Calculated properties

Calculations on a free-standing (100) film of 6 cation layers cut from β (C2/m) Ga2O3 (indexed on a 12.2 × 3.0 × 5.8 Å cell, 2×1 cell, bare, doped with 2 Zn for Ga and 1 O vacancy per 35 Å² cell, dopants in the outermost cation layer) with r2SCAN+rVV10 (remark: not checked against measurements) yield a ⟨ECoN⟩ of Zn of 3.45, a mean zinc bond length ⟨d⟩ of 1.938 angstrom, an average net Bader charge per Zn atom of 1.28 e, a shortest Zn–Zn distance of 2.86 angstrom, a closest Zn-to-O-vacancy distance of 2.09 angstrom and an average change in bond vectors far from the dopants of 0.00 angstrom.